Simulation summary

* CNTa2 (P-6m2, #187): r2SCAN+rVV10+SOC density of states within about 0.4 eV of the Fermi energy 0.478 states/eV per atom